[r2SCAN meta-GGA] YNbS₄ (P2/c, monoclinic): effective mass of electrons = 1.17 m0